We ran ωB97M-V//r²SCAN+rVV10 on TaCl₅ on m-HfO₂(1̄11) bearing 2.3 singly coordinated OH, 2.3 bridging OH and 2.3 molecular H₂O per nm² (molecularly adsorbed at 0.76 per nm²) (remark: not checked against measurements; a bond of the surface opens) and found that its adsorption energy, negative when adsorption is favourable is -2.78 eV.
When SiMe3(NMe2) adsorbed on amorphous SiO2 with 4.1 F per nm² (molecularly adsorbed at 0.69 per nm²) is calculated with ωB97M-V//r²SCAN+rVV10 (remark: not checked against measurements; one small patch, and a learned potential made the glass; the surface is metastable, as it has a lower form), the adsorption energy, negative when adsorption is favourable is -0.72 eV.
When Sn(NMe2)4 adsorbed on β-Si3N4(0001) with 6.0 F and 6.0 NH per nm² (coverage 0.67 per nm², intact) is calculated with r²SCAN+rVV10 (remark: not checked against measurements), the adsorption energy, negative when adsorption is favourable is -0.70 eV.
We ran HSE06-D3//r²SCAN+rVV10 on SiCl2 adsorbed on Si(100)-(2×1), with one H on each dimer atom (coverage 0.85 per nm², intact) (remark: not checked against measurements; at best metastable, as a reacted form is lower in r2SCAN+rVV10) and found that its adsorption energy, negative when adsorption is favourable is -0.94 eV.
When MoCl4 adsorbed on Mo(110) precovered with 10.7 Si per nm² (1.12 nm² cell) is calculated with optB88-vdW//rev-vdW-DF2 (remark: the same calculation in rev-vdW-DF2 missed its lab check on clean surfaces), the surface binding energy of the adsorbate, Eb (negative if bound) is -2.25 eV.
When CF2 adsorbed on fluorinated α-Al2O3(0001), with 15.3 bridging F per nm² (coverage 0.73 per nm², intact) is calculated with HSE06-D3//r²SCAN+rVV10 (remark: not checked against measurements), the adsorption energy, negative when adsorption is favourable is -0.14 eV.
When HF adsorbed on the Ir (211) facet is calculated with RPBE//rev-vdW-DF2 (remark: the same calculation in rev-vdW-DF2 missed its lab check), the surface binding energy of the adsorbate, Eb (negative if bound) is -0.02 eV.
When atomic N adsorbed on Ru(0001), with a quarter layer of O in hcp hollows (2×2) (coverage of 0.99 nm⁻²) is calculated with RPA@PBEsol//r²SCAN+rVV10 (remark: not checked against measurements), the adsorption energy, negative when adsorption is favourable is -4.92 eV.
We ran RPBE//rev-vdW-DF2 on H₂O adsorbed on the Al/Sc termination of Al₃Sc(111) (remark: the same calculation in rev-vdW-DF2 missed its lab check) and found that its surface binding energy of the adsorbate, Eb (negative if bound) is -0.41 eV.
We ran rev-vdW-DF2//r²SCAN+rVV10 on SiCl₄ adsorption on AlN(0001) covered by OH on 0.75 and H₂O on 0.25 of the top Al atoms (molecularly adsorbed at 1.00 per nm²) (remark: not checked against measurements; partly dissociated, with a bond stretched by over 18%; the slab has an unscreened polarization field; the surface is metastable, as it has a lower form; a bond of the surface opens) and found that its adsorption energy, negative when adsorption is favourable is -0.57 eV.
When CF₂ adsorbed on the clean m-ZrO₂(1̄11) surface (molecularly adsorbed at 0.75 per nm²) is calculated with HSE06-D3//r²SCAN+rVV10 (remark: not checked against measurements; partly dissociated, with a bond stretched by over 18%; at best metastable, as a reacted form is lower in r2SCAN+rVV10; a bond of the surface opens), the adsorption energy, negative when adsorption is favourable is -2.14 eV.